Formula  System  Method  Remark  Result
one Li atom on free-standing monolayer 1H-MoS2 with one S vacancy in the upper face, at 6% biaxial tension  at the transition state for passing through  r2SCAN+rVV10  -  Δz from the sheet mid-plane (positive upward) 0.00 Å; net Bader charge of Li 0.84 e; Hirshfeld magnetic moment of Li 0.00 μB; net spin moment 1 μB; shortest Li–S distance d_min 2.08 Å; shortest Li–Mo distance d_min 2.37 Å
one Ar atom on free-standing monolayer 1H-WS2 with a vacancy of one W and three of its S neighbours (cut from the upper face)  in its physisorption well on the upper side  r2SCAN+rVV10  the defect has reconstructed, with an atom moved to another site  z − z_mid (height above the sheet's mid-plane) 3.01 Å; lateral distance from the defect center 1.79 Å; net Bader charge of argon -0.01 e; d_min(guest Ar–sheet W) 4.17 Å; d_min(guest Ar–sheet S) 3.76 Å; max. atomic displacement (sheet) 2.35 Å
one Ar atom on free-standing single-layer 1H-MoSe2 bearing one top-face O-for-Se substitution  in its physisorption well on the upper side  r2SCAN+rVV10  -  z − z_mid (height above the sheet's mid-plane) 4.25 Å; lateral distance from the defect center 0.02 Å; net Bader charge of argon -0.01 e; d_min(guest Ar–sheet O) 3.16 Å; d_min(guest Ar–sheet Se) 4.03 Å; max. atomic displacement (sheet) 0.01 Å
single Se atom on free-standing 1L h-BN with a 5-7-7-5 Stone–Wales defect  the relaxed defect's two sides differ, and one is called the upper, at the transition state for passing through  r2SCAN+rVV10  bonds of the sheet break open; new bonds form within the sheet; the atom heals the defect  z − z_mid (height above the sheet's mid-plane) 0.07 Å; net Bader charge of selenium -1.23 e; PAW-sphere magnetic moment of Se 0.00 μB; d_min(guest Se–sheet B) 1.81 Å; max. atomic displacement (sheet) 2.33 Å; E_def(sheet) 5.79 eV